MACE-MPA-0 (machine-learned potential) gives SrYGaO4 (I4mm, tetragonal) a ΔHf of -2.82 eV atom⁻¹.
DFT (PBE) predicts that Ga2Te3 (Cc, monoclinic) has a cell volume per atom of 32.8 Å³/atom.
r2SCAN meta-GGA gives In3PAs2 (I-4m2) a ρ of 5.278 g/cm3 and an average distance from each atom to its closest neighbor of 2.606 Å.
DFT (PBEsol) predicts that Ga2AlP2As (P3m1, trigonal) (keeping the In2AlP2As lattice) has a VRH shear modulus G of 39.65 GPa, a Young's modulus E in the Hill approximation of 87.69 GPa, an elastic tensor component C11 of 94.80 GPa, an elastic tensor component C12 of 11.66 GPa and an elastic tensor component C13 of 5.74 GPa.
r2SCAN meta-GGA predicts that rock-salt CsCl (Fm-3m, cubic) (remark: doubtful) has a harmonic mean of the directional hole effective masses of 2.116 m_0.
DFT (PBE) predicts that Al2InN3 (P-3m1, trigonal) (biaxial ε∥ = -2%, (0001) plane) (remark: doubtful) has a harmonic mean of the directional hole effective masses of 0.683 m_0.
r2SCAN+rVV10 gives TiVI6 (P-31m, trigonal) a max. atomic spin moment ms of 2.350 μ_B.
PBE+D3(BJ) gives SnS2 (I-42d, tetragonal) a calculated VBM–CBM gap of 1.60 eV. As measured, SnS2 (berndtite, P-3m1) has a band gap of 2.1 eV.